With PET-OMat-S (machine-learned potential), we obtain for B2 HgLi (-1.5% uniaxial strain along [110]) a strain energy of 0.771 meV/atom and a tension-positive uniaxial stress of -0.895 GPa.
With PET-OMAD-S (machine-learned potential), we obtain for α-Sn in Fd-3m (+1.6% uniaxial strain along [001]) a strain energy of 1.029 meV/atom and a tension-positive uniaxial stress of 0.579 GPa.
Calculations on calcite-type gallium borate in R-3c (+1% biaxial strain in the (0001) plane) with DFT (PBEsol) yield a strain energy of 2.460 meV/atom and an average in-plane stress (tensile positive) of 4.887 GPa.
With MACE-MPA-0 (machine-learned potential), we obtain for AlInN6Sc3Y in Pmm2 (+1.6% uniaxial strain along [100], other dimensions held) a strain energy of 3.605 meV/atom and a tension-positive uniaxial stress of 6.023 GPa.
Calculations on AlInN10Sc8 in P2/m (+1.5% biaxial strain in the (001) plane) with PET-MAD-S 1.6 (machine-learned potential) yield a strain energy of 7.354 meV/atom and an average in-plane stress (tensile positive) of 6.910 GPa.
Calculations on Ge3Ni4Si in Pmn2_1 (+1.5% uniaxial strain along [001]) with r2SCAN meta-GGA (remark: doubtful) yield a strain energy of 0.961 meV/atom.
Calculations on HfS3Se3Zr2 in P3m1 (-3% uniaxial strain along [11-20]) with rev-vdW-DF2 yield a strain energy of 8.494 meV/atom and a tension-positive uniaxial stress of -3.850 GPa.
With rigid-ion Morse (force field), we obtain for GeO8Si3 in C2 (+4.5% biaxial strain in the (001) plane) a strain energy of 4.156 meV/atom and an average in-plane stress (tensile positive) of 0.573 GPa.
With SCAN, we obtain for C3Si2Sn in I-4m2 (-2.4% biaxial strain in the (001) plane) a strain energy of 16.90 meV/atom and an average in-plane stress (tensile positive) of -9.642 GPa.
With PBE+D3(BJ), we obtain for ZrS2 in P-3m1 (-2.25% biaxial strain in the (0001) plane, other dimensions held) a strain energy of 12.14 meV/atom and an average in-plane stress (tensile positive) of -4.039 GPa.
Calculations on monoclinic zirconia (-0.75% uniaxial strain along [010]) with rigid-ion Morse (force field) yield a strain energy of 0.568 meV/atom and a tension-positive uniaxial stress of -1.865 GPa.
Calculations on In2N5Sc2Y in R3m (+1.5% biaxial strain in the (0001) plane) with PET-MAD-S 1.6 (machine-learned potential) yield a strain energy of 7.074 meV/atom and an average in-plane stress (tensile positive) of 5.900 GPa.